Calculated properties

When Mn16Ni47B [I4/mmm] is calculated with r2SCAN, the B0 is 191 GPa.
Experiment gives ZrN (Fm-3m) a density of 7.35 g/cm³ (theoretical full density). Experiment gives ZrN (NaCl type, Fm-3m) a cohesive energy of 7.25 eV per atom. When ZrN [P63/mmc] (NSP calculation) is calculated with r²SCAN+rVV10, the ρ_calc is 7.28 g/cm^3, the E_coh is 7.42 eV/atom and the total density of states (TDOS) at EF is 0.102 per eV per atom.
We ran r²SCAN0 on Lu5CdSc5SiO18 [Pc] and found that its E_form is -3.6 eV/atom.
When LaY35UMo5O72 [P1] is calculated with PBEsol, the theoretical bandgap is 1.8 eV.
When Sc5Ir3 [P63/mcm] is calculated with r2SCAN, the E_form is -0.9 eV/atom.
When MoBe2 [Fd-3m] is calculated with PBEsol, from the Fermi surface, the mean plasma frequency is 3.32 eV.
When Li4MgGa2SnO8 [C2/m] is calculated with r2SCAN, the modulus of elasticity in shear is 83 GPa and the modulus of elasticity is 205 GPa.
We ran r2SCAN on a (0001)-oriented surface of Ni3GaGeSi4 [P3m1] (NSP calculation) and found that its specific surface energy is 0.9 J/m2.
We ran r2SCAN on MgBe3O4 [I-42m] and found that its ε_elec from r2SCAN is 2.94.
We ran r2SCAN on Hf4NbC4N [I4/m] and found that its B0 is 265 GPa.
When RbReO4 [Pbcn] is calculated with r2SCAN, the modulus of elasticity in shear is 7 GPa and the modulus of elasticity is 19 GPa.
When Sr14Ni7O27 [P321] is calculated with r2SCAN, the ρ_calc is 5.45 g/cm^3, the E_compound − E_competing phases is 17 meV per atom and the E_coh is 5.05 eV/atom.
When a (112)-oriented surface of ThAu2InAl [P4/nmm] is calculated with r2SCAN (remark: on (112), with the saddle 0.33 eV below the gas), the Ea(NH3(g) dissociative adsorption, r2SCAN) is 0.00 eV.
When WMo2C2O2 [R-3m] is calculated with r2SCAN, the ρ_calc is 9.31 g/cm^3, the E_compound − E_competing phases is 275 meV per atom, the E_coh is 6.46 eV/atom and the total density of states (TDOS) at EF is 0.21 per eV per atom.
When a (0001)-oriented surface of PbZrO3 [R-3] is calculated with r2SCAN, the specific surface energy is 0.0 J/m2.
We ran r2SCAN on GdTiTaO6 [P21/c] (elements: metals) and found that its lowest antisite pair formation energy is 0.18 eV.